Computed values

orthorhombic Pt2Pd4Si3 (#38) by TPSS (remark: doubtful: it includes the strain energy of another functional's geometry) => formation energy -0.72 eV per atom
orthorhombic BiSbS2I2 (#26), atomically thin sheet, 1 layer by PET-MAD-S 1.6+D3(BJ) (machine-learned potential) => formation energy -0.52 eV per atom
C49 HfGe2 by PBEsol => formation energy -0.57 eV per atom
monoclinic Ni2Pd2GeSi3 (#6) by PET-OMat-S (machine-learned potential) => formation energy -0.42 eV per atom